Calculated properties

Ru in P63/mmc, adsorbed atomic N on the (0001) surface, unreconstructed, with the A step (close-packed, with a square microfacet), on the vicinal (01-19) surface with terraces 10.5 Å wide on average, between A and B steps in turn, one N per 8.1 Å of step, with N at the step, in an hcp hollow, bonded to 2 Ru of the step's edge and 1 Ru of the terrace; DFT (PBEsol); height above the unrelaxed step edge: 0.87 Å; offset from the unrelaxed step edge towards the lower terrace: -0.71 Å; shortest N-Ru distance: 1.90 Å
interstitial O in amorphous In-Ga oxide (In:Ga = 1:5), at a site where it rests at charge 0 as a peroxide ion, with O bonded to Ga at 1.94 Å, Ga at 1.95 Å, and O bonded to Ga at 1.94 Å; DD-PBE0 (remark: a learned potential made the glass; not checked against measurements, and a related check on crystals missed; a single hole may be bound too weakly; one site in one model; includes a lasting rearrangement of the glass); effective correlation energy U: -1.00 eV
amorphous In-Ga mixed oxide with a molar In-to-Ga ratio of 3:1, Ga atom (with a share of the trapped electrons; neighbours O at 1.88, 1.92 and 1.96 Å; nearest metal In at 2.78 Å; 1.61 Å from the defect) at an O vacancy (charge 0; the missing O was bonded to 2 In and 1 Ga; nearest metals Ga at 1.6 Å, In at 2.0 Å, In at 2.6 Å, In at 2.9 Å and In at 3.7 Å); DFT (r2SCAN) (remark: a learned potential made the glass); gain of s electrons in the atom's sphere (relative to the same atom without the defect): 0.11
bare Mo(110), surface Mo atom (bonded to 10 Mo, and to N of the adsorbate; 0.1 Å above the adsorbate-free surface's top heavy atom; one of 2 alike) beside intact adsorbed imidazole, coverage 0.89 per nm²; r2SCAN+rVV10; shortest bond length Mo-Mo: 2.64 Å; longest bond length Mo-Mo: 3.18 Å; bond length Mo-N (to the adsorbate): 2.16 Å
RhSi in Pnma; DFT (PBEsol) (remark: not checked against measurements); squared Drude plasma energy (along a): 1.35 eV²; squared Drude plasma energy (along b): 10.2 eV²; squared Drude plasma energy (along c): 5.31 eV²
CH2CNCH2 adsorbed on Si-terminated IrSi(011) (axes b < a < c); RPBE//rev-vdW-DF2 (remark: the same calculation in rev-vdW-DF2 missed its lab check); formation energy (against CH4(g), NH3(g) and H2(g)): 4.88 eV
AlMe3 adsorbed on bare C54-TiSi2(001), 0.64 intact molecules per nm²; r2SCAN+rVV10 (remark: the thin slab distorts; the surface is metastable, as it has a lower form; a bond of the surface opens); deformation energy of the surface: 0.68 eV; deformation energy of the adsorbate: 1.86 eV; interaction energy of the deformed adsorbate and surface: -4.49 eV; nonlocal dispersion term of the adsorption energy: -0.48 eV
BN in F-43m, vacancy of B, charge -2, spin 1/2, about C3v symmetry, nucleus: B with 4 N at 1.56 to 1.57 Å, 2.86 Å from the atom with the most spin, mean of 3 alike; hybrid DFT (HSE06); quadrupole coupling eQVzz/h of ¹¹B: 0.08 MHz; net spin on the atom (in its Voronoi cell): -0.002 electrons; net p spin on the atom (in its PAW sphere): -0.001 electrons
indium gallium zinc oxide (ZnInGaO4) in R3m, rhombohedral, Ta incorporated on the In sublattice (Ta_In), modeled as ordered, q = +2 defects at 1E20/cm³, no phonon scattering by electrons or holes; HSE06 (partly with r2SCAN force constants) + T-matrix and Boltzmann transport (remark: the same calculation in r2SCAN missed its lab check on dopants that give free carriers; the defect's scattering is probably a little low; the real, disordered material conducts heat much less well); mean phonon-defect scattering rate (0.5 THz): 0.020 ns⁻¹; mean phonon-defect scattering rate (1 THz): 0.31 ns⁻¹; mean phonon-defect scattering rate (1.5 THz): 2.7 ns⁻¹; mean phonon-defect scattering rate (2 THz): 45 ns⁻¹; mean phonon-defect scattering rate (3 THz): 77 ns⁻¹; mean phonon-defect scattering rate (4 THz): 80 ns⁻¹
a-InGaZnO (In:Ga:Zn = 4:2:3), Zn atom (bonded to 4 O; 2.64 Å from the defect) at an O vacancy holding one H (charge +1; as H on metal; the missing O was bonded to 3 In; nearest metals In at 2.0 Å, In at 2.5 Å, Zn at 2.8 Å, In at 2.9 Å and In at 3.3 Å); LAK on r2SCAN geometries (remark: such values missed their lab check; a learned potential made the glass); quadrupole coupling C_Q of ⁶⁷Zn: 30.3 MHz
a-SiO2 with a surface OH coverage of 4.1 per nm², reaction O-H* + Zr(NMe2)4 → O-Zr(NMe2)3* + HNMe2 (Zr(NMe2)4 = tetrakis(dimethylamido)zirconium) at a full inhibitor layer of (dimethylamino)trimethylsilane (bound by SiMe3(NMe2) + H* → SiC3H9* + C2H7N; 2.8 per nm²), 1.45 nm² supercell, gas pressure 10 Pa; transition-state theory on r2SCAN+rVV10 (remark: not checked against measurements; one patch of a glass that a learned potential made; the slab has a lower form; with estimated vibrations); Arrhenius activation energy of the reaction from the adsorbed state (250 °C): 1.44 eV; log10 of the prefactor of the reaction from the adsorbed state in s⁻¹ (250 °C): 8.7; log10 of the rate constant of the reaction from the adsorbed state in s⁻¹ (250 °C): -5.2; log10 of the reverse rate constant in s⁻¹ (250 °C): 5.0; log10 of the reaction probability per collision (250 °C): -18.1
H2O2-induced Si–C bond oxidation in aqueous medium for a cluster mimicking low-k SiOC:H (SiF3-CH3), 3 extra explicit H2O, [etchant] = 1 M, multistep oxidation pathway; ωB97M-V/C-PCM//B3LYP-D4 (remark: this method missed its lab check; in ωB97M-V/SMD it lies below a neighboring minimum, so is no barrier from that side); Gibbs energy of the first transition state relative to the separated reactants (Si-O forms and H transfer, 25 °C): 58.6 kJ/mol
surface reaction CH3N(C)CH3_ads → CH3N(C)CH2_ads + H_ads on single-crystal Rh(111); r2SCAN+rVV10//rev-vdW-DF2 (remark: not checked against measurements; the slab's lower magnetic state isn't used); reaction energy (each species adsorbed separately): 0.22 eV
single gas-phase pair of neutral P and K atoms, lowest state found, impact parameter b = 0, vs. Ecm; scalar-relativistic MP2 (remark: not checked against measurements); distance of closest approach (at 1000 eV): 0.4373 Å; distance of closest approach (at 3000 eV): 0.2761 Å
Si0.5Ge0.5(100)-(2×1), initially with one H on each dimer atom, in which 1.6 H per nm² have been swapped for Cl, simulation cell with a 1.23 nm² cross-section parallel to the surface; r2SCAN+rVV10 (remark: one random arrangement of the alloy); mean Bader charge (added Cl bonded to 1 Si): -0.78 e; mean Cl-Si bond length (added Cl bonded to 1 Si): 2.079 Å
a-InGaZnO (In:Ga:Zn = 10:1:1), O atom (bonded to 2 In and 1 Zn; 3.72 Å from the defect) at interstitial H (charge -1; as a hydroxyl; nearest metals Zn at 2.3 Å, Ga at 2.4 Å, In at 2.6 Å, In at 2.6 Å and In at 2.9 Å); LAK on r2SCAN geometries (remark: such values missed their lab check; a learned potential made the glass; it may ionize in a larger cell; metals trap two of the electrons, and in HSE06 such forms are almost never as stable as charge +1; includes a lasting rearrangement of the glass); quadrupole coupling C_Q of ¹⁷O: 5.16 MHz
AuGaZr in P-6m2, hexagonal, r²SCAN geometry; DFT (PBEsol); ballistic conductance per area (across the (0001) plane): 0.219 ×10¹⁵ S/m²; ballistic conductance per area (across the (10-10) plane): 0.202 ×10¹⁵ S/m²; ballistic conductance per area (across the (11-20) plane): 0.204 ×10¹⁵ S/m²; ballistic conductance per area (across the (10-11) plane): 0.216 ×10¹⁵ S/m²
W substituting for Si at the (211) twin boundary in C11b WSi2, substituting for Si 1.2 Å from the boundary plane, one antisite atom per 0.85 nm²; DFT (r2SCAN) (remark: not checked against measurements); segregation energy from a substitutional site in bulk WSi2 (negative if bound): -1.81 eV
reaction TiBr4* + AlH2* → AlH2Br* + TiBr3* on the Al-terminated Al3Ti(110) surface; r2SCAN+rVV10//rev-vdW-DF2 (remark: this method puts whole depositions too far uphill; may include the slab's own magnetism; the program warned about an electronic state); reaction energy (each species adsorbed separately): -0.17 eV
gaseous Zr(OH)2, name: dihydroxozirconium; ωB97X-D3(BJ) (remark: a ground state's spin is unsure); Hirshfeld charge on the Zr atom: 0.48 e; Hirshfeld charge on each hydroxo ligand: -0.24 e; Hirshfeld spin population on the Zr atom: 1.95; Hirshfeld spin population on each hydroxo ligand: 0.03
a-InGaZnO (In:Ga:Zn = 1:3:2), O atom (bonded to 2 In, 1 Ga and 1 Zn; 3.84 Å from the defect) at an O vacancy holding one H (charge -1; as H on metal; the missing O was bonded to 3 Ga; nearest metals Ga at 1.6 Å, Ga at 1.8 Å, Ga at 2.1 Å, Ga at 3.4 Å and Ga at 3.6 Å); LAK on r2SCAN geometries (remark: such values missed their lab check; a learned potential made the glass; metals trap two of the electrons, and in HSE06 such forms are almost never as stable as charge +1); quadrupole coupling C_Q of ¹⁷O: -2.30 MHz
pristine monoclinic ZrO2(-111) slab after adding 3.0 HCl per nm² as adsorbate, simulation cell with a 1.33 nm² cross-section parallel to the surface; HSE06//r2SCAN+rVV10; highest occupied level of the slab (relative to vacuum): -8.01 eV; lowest unoccupied level of the slab (relative to vacuum): -2.93 eV
gas-phase dissociative ionization e⁻ + Ru(OMe)2 → Ru(OMe)⁺ + OCH3 + 2 e⁻; r2SCAN-D4//ωB97X-D3(BJ) (remark: not checked against measurements); thermochemical threshold energy at 0 K: 10.73 eV
isolated system of two neutral tungsten atoms, state: lowest found, ratio: interaction energy / unscreened nuclear repulsion energy; scalar-relativistic r2SCAN (remark: not checked against measurements; lacks spin-orbit coupling, which matters here); screening function (1.1 Å apart): 0.00217; screening function (1.2 Å apart): 0.00140; screening function (1.3 Å apart): 0.000869; screening function (1.4 Å apart): 0.000512; screening function (1.5 Å apart): 0.000274; screening function (1.6 Å apart): 0.000118
P21/c monoclinic phase of ZrO2 with La dopants on 12.5% of cation sites and Nb co-dopants on 12.5%, fully relaxed, single Zr24La4Nb4O64 SQS; r2SCAN+rVV10; density: 5.995 g/cm³; effective polar phonon frequency: 313 cm-1
reaction AlCpI2* → AlCpI* + I* on Al/Sc-terminated Al3Sc(111); r2SCAN+rVV10//rev-vdW-DF2 (remark: this method puts whole depositions too far uphill); reaction energy (each species adsorbed separately): -0.15 eV
CH2 on the Si(100)-(2×1):Cl surface, one Cl on every dimer atom, 0.85 intact molecules per nm²; r2SCAN+rVV10 (remark: not checked against measurements; distant slab atoms move, so it may depend on the cell's size; at best metastable, as a reacted form is lower in r2SCAN+rVV10); adsorption energy (negative if bound): -1.66 eV
clean (110)-oriented AlAs surface, reaction Mg (adatom) + Al (top layer) → Mg (top layer) + Al (adatom) (an adatom's exchange into the top layer), cell cross-section 1.36 nm² parallel to the surface; transition-state theory on HSE06-D3(BJ)//r2SCAN+rVV10 (remark: not checked against measurements; its electronic state is in doubt); log10 of the rate constant of crossing the barrier in s⁻¹ (400 °C): 0.0; log10 of the rate constant of crossing the barrier in s⁻¹ (550 °C): 2.3; log10 of the rate constant of crossing the barrier in s⁻¹ (700 °C): 3.9
surface reaction Mo(NH)(OH)(ads) → Mo(OH)N(ads) + H(ads) on the Mo/N-terminated (001) plane of β-Mo2N; harmonic transition-state theory on optB88-vdW//rev-vdW-DF2 (remark: the same calculation in rev-vdW-DF2 missed its lab check on barriers); log10 of the forward rate constant in s⁻¹ (200 °C): 1.2; log10 of the forward rate constant in s⁻¹ (300 °C): 3.3; log10 of the forward rate constant in s⁻¹ (400 °C): 4.8; log10 of the backward rate constant in s⁻¹ (300 °C, per site at unit coverages): 3.8
5-layer stack of WS2 in AbA BcB AbA BcB CaC stacking, stacking order: bottom → top, anions: uppercase; r2SCAN+rVV10 (remark: not checked against measurements); interlayer binding energy (per interface): 22.31 meV/Å²
polar orthorhombic (Pca21) ZrO2 with Sr on 3.12% of the cation sites and Mo on 3.12% of the cation sites, stress-free, one quasi-random Zr30SrMoO64 cell; DFT (r2SCAN) (remark: not checked against measurements); mean optical permittivity: 5.10
reconstructed bare β-Si3N4(0001) after substitution of F for N (4.0 N sites per nm², 3 F per site), removal of one surface atom as SiF4(g), simulation cell with a 1.50 nm² cross-section parallel to the surface; rev-vdW-DF2//r2SCAN+rVV10 (remark: not checked against measurements; a rebuilt layer, which a real surface needn't reach; an upper bound); removal energy (at the easiest site found, with any ligands taken from the surface): 5.66 eV